Q: What does CHGNet 0.3.0 (machine-learned potential) give for tetragonal InGa2As3 (space group I-4m2, #119) (-1.6% equibiaxial strain in (001))?
A: The volume is 25.6 Å³/atom.

Task: estimate the mBJ result for monoclinic GeSi2O6 (space group C2, #5) (under uniaxial strain of -1% in the [001] direction).
Answer: theoretical band gap 7.23 eV